When SrPuO4 [R-3m] is calculated with PBEsol+U, the max. atomic spin moment ms is 2.531 Bohr magnetons.

We ran DFT (PBEsol) on the point defect Bi_{Te} (site 2 of 2) in Pb4Se2SnTe3 [C2/m] (on 1 of 9 sublattice sites) and found that its substitutional energy is 1.40 eV.

When a (1 0 0) slab of Co3Cr [I4/mmm] (thickness t = 5.2 Å) is calculated with PBEsol+DMFT, the computed Eg is 0.00 eV.

When CGaMo2 MAX phase is calculated with WC, the average DOS within approximately ±0.4 eV of the Fermi level is 0.595 states/eV per atom.

When the point defect Si_{In} in Ag2BiInS4 [Pmn21] (on 1 of 4 sublattice sites) is calculated with DFT (r2SCAN), the a-axis lattice constant is 8.884 Å, the unit cell dimension b is 6.871 Å, the unit cell dimension c is 6.626 Å, the mean dopant–neighbour distance over the 4 closest atoms is 2.135 Å and the change in average atomic volume is -1.847 %.

When the neutral point defect V_{Pb} in CuF6Pb [P-1] (simulation box of 32 atoms) is calculated with LDA+U (remark: doubtful: the run may have ended in a false, metastable or unconverged electronic or spin state), the computed max. energy gap near EF is 0.812 eV and the computed energy gap between occupied and unoccupied states is 0.000 eV.

When Zr2Ta4C5Si [Pm] is calculated with DFT (LDA), the average DOS within approximately ±0.4 eV of the Fermi level is 0.314 states/eV per atom.

When the (11-20) surface of Nb2GaC [R-3m] (7.8 Å film) is calculated with r2SCAN+D3(BJ)-ATM, the workfunction is 3.52 eV.

When AuSb4Te7 [P-3m1] is calculated with HSE06+D3(BJ), the average DOS within approximately ±0.4 eV of the Fermi level is 0.267 states/eV per atom.

When CeP2Ru2 [I4/mmm] is calculated with SevenNet-l3i5 (machine-learned potential), the volume per atom is 16.2 Å³ per atom.

We ran hybrid DFT (HSE06) on a (1 1 0) slab of MnRh4Ti5 [P4/mmm] (thickness t = 4.2 Å) and found that its workfunction is 4.18 eV.

When the neutral point defect Sn_{Ge} (next to 6 Se) in Ge2S3Se5Sn2 [P3m1] (36-atom simulation cell, with respect to the elemental phases) is calculated with rVV10, the energy of formation is -0.61 eV.